the Pd_5 cluster supported on bare rutile TiO2(110) (minimum-energy configuration found, non-reacted with the surface) was studied in r2SCAN+rVV10 (remark: this method missed its lab check; this method wrongly makes the bulk metal magnetic; depends on the slab's thickness), where its excess energy per atom relative to the bulk metal equals 1.40 eV. Within r2SCAN ΔSCF on r2SCAN+rVV10 geometries, a surface Zn atom (bonded to 3 O, and to C of the adsorbate; 1.1 Å below the adsorbate-free surface's top heavy atom) beside intact adsorbed CO on hydroxyl-covered wurtzite-type ZnO(0001) bearing 5.6 bridge-bonded OH groups per square nanometer (θ = 0.92 nm⁻²) (remark: the slab has an unscreened polarization field; the slab's own field lowers the top's lines by roughly 0.2 eV against the substrate's; a bond of the surface opens) is found to have a Zn 2p3/2 binding energy shift relative to the substrate peak of 0.11 eV and a Zn 2p3/2 core-level shift excluding final-state screening, relative to the same line of the substrate of 0.52 eV. An O atom (neighbours Ga at 1.87 Å (which has 4 O), Zn at 1.90 Å (4 O), Zn at 2.03 Å (4 O); 3.64 Å from the defect) at an O vacancy (charge 0; the missing O was bonded to 1 Ga and 2 Zn; nearest metals Zn at 1.3 Å, Ga at 1.6 Å, Zn at 2.2 Å, Zn at 3.4 Å and Ga at 3.4 Å) in non-crystalline Ga-Zn oxide of metal composition Ga:Zn = 1:2 (1 eV broadening, energies calibrated against the measured ZnO peak) was studied in LAK with a full core hole on r2SCAN geometries (remark: such values missed their lab check; a learned potential made the glass), where its O K-edge XANES onset energy at σ = 0.25 Mb equals 531.81 eV, its O K-edge XAS intensity-weighted average energy (IWAE, 528–548 eV) equals 538.39 eV, its energy of the 1st of 3 peaks in the oxygen K-edge X-ray absorption spectrum equals 534.1 eV, its O K-edge XAS peak position (peak 2 of 3) equals 536.8 eV and its energy of the 3rd of 3 peaks in the O K-edge XAS spectrum equals 541.1 eV. Within RPBE on r2SCAN geometries, In diffusion via vacancies in Nb2N (P-31m) (occupying the Nb lattice site, associated with a missing Nb atom) (remark: not checked against measurements) is found to have a solute–vacancy binding energy (positive = attractive) of 0.35 eV. The band of the twist of NH2 bonded to Hf and Si (mixed with the wag of NH2 bonded to Hf and Si; 2 modes per cell) at the reacting site before the step N-H* + N-HfCl3* → (N)2HfCl2* + HCl (earlier: HfCl4 binds at N-H and loses Cl as HCl) on β-phase Si3N4 (0001) surface with areal densities of 6.0 NH2/nm² and 6.0 NH/nm² (supercell cross-section 1.5 nm²) was studied in DFT-PBEsol (remark: not checked against measurements), where its per-cell infrared absorption intensity for light polarized normal to the surface equals 29 km/mol. orthorhombic Pca2₁ Hf0.5Zr0.5O2 (ε = -3% (biaxial), (101) film, Hf16Zr16O64 SQS supercell, uniform P reversal along the tetragonal-mediated path) was studied in HSE06 on r2SCAN+rVV10 geometries (remark: not checked against measurements), where its barrier height for polarization switching equals 40.1 meV per formula unit. Rh(cyclo[CCH2CH2CHCHCH2CH2CH])* → Rh* + cyclo[CCH2CH2CHCHCH2CH2CH]* on Rh(211) with 15.0 O/nm² preadsorbed (cell cross-section 1.07 nm^2) was studied in r2SCAN+rVV10//rev-vdW-DF2 (remark: this method puts whole depositions too far uphill; the surface itself rearranges; the layer rearranges into a higher form than its reference, and a lower one may exist; the search may have missed a lower arrangement of the layer; the slab's lower magnetic state isn't used), where its reaction energy E_rxn, non-interacting separate adsorbates equals 0.59 eV. V_Ga near the interface of SiO2 on polar GaN surfaces (3.9 Å inside GaN from its N-polar (000-1) interface with SiO2 (interface 2), bonded to 4 N) was studied in DFT-HSE06 (remark: one site in one model; the defect moves or rebonds away from this site; not converged with the cell's size; an unsure charge correction; this method missed its lab check), where its position of the vertical +4 → +3 level above the top of the valence band of GaN equals 0.83 eV, its relaxation energy after the vertical transition from charge +4 to +3 equals 0.68 eV and its 1D configuration coordinate offset ΔQ, charge states +4/+3 equals 2.5 amu^½ Å. the F-decorated V_N near the interface between Al2SiO5 and GaN(0001) (0.8 Å from the Al2SiO5/N-face GaN(000-1) interface (interface 2), on the GaN side) was studied in DFT-HSE06 (remark: one site in one model; includes a wider rearrangement of the stack; its depth differs with its charge; this method missed its lab check), where its (+2/0) charge transition level above the VBM of GaN equals 2.40 eV. A surface Hf atom (bonded to 4 O and 2 F, and to F of the adsorbate; 1.0 Å below the adsorbate-free surface's top heavy atom) beside intact adsorbed MoF6 on fluorinated monoclinic HfO2(001), with 7.6 bridging F per nm² (coverage 0.95 per nm²) was studied in PBEsol ΔSCF on r2SCAN+rVV10 geometries (remark: its lab check passed, but had no case like this; one of several forms of this termination; the surface is metastable, as it has a lower form; partly dissociated, with a bond stretched by over 18%; at best metastable, as a reacted form is lower; less sure for a transition metal in a compound), where its Hf 4f7/2 binding energy shift relative to the substrate peak equals 0.87 eV. A pair made of Li at the Ga position and the Be interstitial in wurtzite GaN (P6_3mc) (μ_tot(q = +1) = 1 μB, μ_tot(q = 0) = 0 μB) was studied in HSE06 + one-dimensional multiphonon theory (remark: it has rearranged away from the named sites; the same atoms are lower as another defect; near or past the s-wave limit, so it only shows fast capture; such values missed their lab check badly, and real capture can be far faster), where its direct MPE hole capture cross section at 300 K (initial charge 0) equals 1.1e-14 cm², its direct MPE hole capture cross section at 450 K (initial charge 0) equals 1.1e-14 cm², its hole trapping coefficient at 300 K via direct multiphonon emission, trap charge state 0 prior to capture equals 1.1e-07 cm³/s and its Ea of the hole-capture cross-section σp(T) around 300 K (initial charge state q = 0) equals 0.00 eV. Within r2SCAN molecular dynamics, the recoil ejection of F from the surface of initially clean Mo(100) surface with F at a coverage of 10.1 × 10¹⁴ cm⁻² (outward normal impulse on an outermost fluorine atom bound to the surface via 2 molybdenum neighbors, recoil energy 5.968 eV, one trajectory in a 0.79 nm² simulation cell at 0 K) is found to have a potential energy gain after 7.12 fs of 1.01 eV, a potential energy gain after 15.32 fs of 2.54 eV, a potential energy gain after 23.57 fs of 3.57 eV, a potential energy gain after 35.72 fs of 4.38 eV, a potential energy gain after 50.2 fs of 4.72 eV and a potential energy gain after 63.61 fs of 4.84 eV. thermal ALD of Co on Co(0001) from CoCp(CO)2, then chd (doses: 10 Pa for 2 s then 100 Pa for 10 s, with 5 s purges, chd: 1,3-cyclohexadiene) was studied in a mean-field microkinetic model on rev-vdW-DF2 (worse than guessing on published processes) (remark: this model missed its lab check; may miss an oxide, with no Hubbard U; the model has no sink for the precursor's carbon, so any that stays limits growth; saturation is unsure, as dense layers rebuild the surface; no growth of Co, with solid C favoured; that may be false, as this functional puts deposition too far uphill; a gap in growth may be false, as a full layer can jam in the model), where its net per-cycle Co growth at 200 °C equals 0.00 atoms/nm². An O atom (bonded to 2 In and 1 Ga at 1.87 to 2.12 Å) in amorphous In-Ga oxide (In:Ga = 1:1) (defect-free, quenched sample 8) was studied in DFT-r2SCAN (remark: such values missed their lab check; a learned potential made the glass), where its nuclear quadrupole coupling constant C_Q of ¹⁷O equals 6.29 MHz and its quadrupolar asymmetry parameter ηQ equals 0.35. Within r2SCAN+rVV10//rev-vdW-DF2, the reaction SiH3CH3* → CH3* + SiH3* on Si-terminated C54-TiSi2(111) precovered with 1.7 C6H6 per nm² (1.82 nm² cell) (remark: the same calculation in rev-vdW-DF2 missed its lab check on clean surfaces' barriers; an adsorbed state may be short-lived) is found to have an activation energy from the adsorbed reactant of 0.85 eV. Within DFT-HSE06, a pair made of Al at the Ge position and Al at the Ge position in alpha-quartz GeO2 (charge -1, spin 1/2, about C1 symmetry, nucleus: Ge with 4 O at 1.70 to 1.75 Å, 4.35 Å from the atom with the most spin) (remark: the isotropic part lacks core polarization) is found to have an a_iso(⁷³Ge) of 0.57 MHz and a ⁷³Ge axial hyperfine parameter b (defined by A∥ = a + 2b) of -0.04 MHz. Within DFT-r2SCAN, a Ga atom (bonded to 5 O; to 6 O without the defect; 2.24 Å from the defect) at an O vacancy holding two H (charge +2; as one H on metal and a hydroxyl; the missing O was bonded to 1 In and 2 Ga; nearest metals Ga at 1.9 Å, Ga at 2.2 Å, In at 2.8 Å, In at 3.4 Å and In at 3.5 Å) in amorphous In-Ga-Zn oxide (In:Ga:Zn = 3:1:1) (remark: such values missed their lab check; a learned potential made the glass) is found to have a ⁷¹Ga quadrupole coupling C_Q (eQV_zz/h) of 21.6 MHz and a quadrupolar asymmetry parameter ηQ of 0.64. Within one-shot HSE06 on r2SCAN+rVV10 orbitals and geometries, a freestanding (101)-oriented tetragonal ZrO2 (P42/nmc) thin film with a thickness of 6 cation layers (indexed on a 3.6 × 3.6 × 5.2 Å cell, clean, co-doped with 1 Ta for Zr and 1 N for O per 45 Å² cell in the outermost cation layer) (remark: the same calculation in r2SCAN+rVV10 missed its lab check) is found to have an energy of segregation from the centre of the film (negative if favourable) of -0.303 eV per Ta. the aqueous cleavage of the Al-N bond of AlCl2(H2O)-NHAl(OH)2(H2O) (a cluster model of AlN) by F⁻ (3 further explicit waters, etchant at 1 mol/L, a path on which the metal first binds the new group) was studied in ωB97M-V/SMD//B3LYP-D4 (remark: this method missed its lab check; the metal has fewer neighbors than in many solids, so may react far more easily than its film; the metal may hold too few waters; ωB97M-V's barriers on metals are below measured ones; forms with a further bridge, which can be much lower, were left out), where its gas-phase electronic energy term in the Gibbs free energy barrier ΔG‡ at 25 °C equals -10.0 kJ mol⁻¹, its solvation contribution to the Gibbs free energy of activation (implicit solvent, 25 °C) equals 82.5 kJ mol⁻¹, its ΔZPE‡ at 25 °C equals -10.5 kJ mol⁻¹, its ΔH‡_thermal (25 °C, excl. ZPE) equals 1.3 kJ mol⁻¹ and its activation entropy term −TΔS‡ at 25 °C equals -5.3 kJ mol⁻¹. The band of the O-H stretch of hydrogen-bonded OH bonded to Hf and Si (one mode per cell) at the reacting site before the step O-H* + O-Hf(OH)3* → (O)2Hf(OH)2* + H2O (earlier: HfCl4 binds at O-H and loses Cl as HCl, then H2O replaces the grafted group's Cl with OH, releasing HCl (three times)) on a-SiO2 terminated by OH at an areal density of 4.1 nm⁻² (supercell cross-section 1.5 nm²) was studied in r2SCAN+rVV10 (remark: not checked against measurements; one small patch, and a learned potential made the glass), where its per-cell infrared absorption intensity for light polarized normal to the surface equals 94 km/mol. CH3CHC(ads) on Ti5Si3(0001) with Si/Ti termination was studied in RPBE//rev-vdW-DF2 (remark: the same calculation in rev-vdW-DF2 missed its lab check; the program warned about an electronic state), where its formation energy relative to CH4(g) and H2(g) equals 2.93 eV. Within r2SCAN-D4/SMD//B3LYP-D4, the reaction in which HO2⁻ in water oxidizes the silicon–silicon bond of the Si model cluster SiH(SiH3)2-SiH3 (2 additional explicit water molecules, 1 M etchant, stepwise oxidation) (remark: this method missed its lab check; the change with temperature is unreliable) is found to have a lg(k/s⁻¹) per bond from Eyring theory at 80 °C and c(etchant) = 1 mol/L of 6.3. the homogeneous gas-phase protolytic reaction between RhH(PF3)4 and HCl producing RhCl(PF3)4 and H2 was studied in transition-state theory with Eckart tunneling on PBE0-D3(BJ)//ωB97X-D3(BJ) (remark: the same calculation in ωB97M-V missed its lab check on rates), where its log10 of the bimolecular rate constant in cm³/(molecule·s) at 100 °C (high-pressure limit) equals -33.1, its log10 of the bimolecular rate constant in cm³/(molecule·s) at 200 °C (high-pressure limit) equals -28.9, its log10 of the bimolecular rate constant in cm³/(molecule·s) at 300 °C (high-pressure limit) equals -26.1 and its log10 of the bimolecular rate constant in cm³/(molecule·s) at 400 °C (high-pressure limit) equals -24.2. A Si atom (bonded to 4 Cl) of gaseous silicon tetrachloride (SiCl4) (free molecule) was studied in all-electron r2SCAN ΔSCF on r2SCAN+rVV10 geometries, where its Si 2p3/2 XPS peak shift in binding energy, referenced to Si with 4 bonded H neighbours in SiH4 vapour equals 2.87 eV.